DFT results

| formula | symmetry | system | functional | remark | result |
|---|---|---|---|---|---|
| rhombohedral Mg3InAlO6 | R3m | neutral Mg self-interstitial (Mg_{i}), 33-atom cell, from the pure elements | TPSS | doubtful: it includes the strain energy of another functional's geometry | formation energy 2.13 eV |
| Ag3Cu2 | P4mm | (110) surface, 4.0 Å film | HSE06 | doubtful | density of states within about 0.2 eV of the Fermi level 0.210 states/eV per atom |
| tetragonal Co3Al2Si (110) surface | P4/mmm | 3.9 Å film | HSE06 | doubtful: the result may owe much to the strain of another method's geometry | work function 4.40 eV |
| trigonal Cu5Al | P3m1 | Zn substituting for Al (ZnAl) (site 1 of 2), 25% Zn | SCAN | - | density of states within about 0.4 eV of the Fermi level 0.300 states/eV per atom |